Simulation summary

1. chalcopyrite LiInSe$_2$ (space group I$\bar{4}$2d), anion: Se: HSE06+D3 hydrolysis reaction energy ΔE for H$_2$Se generation 0.46 eV per H₂O
2. YSbSe3 (space group P21/m), anion: Se: r²SCAN+rVV10 hydrolysis reaction energy ΔE for H$_2$Se generation -0.47 eV per H₂O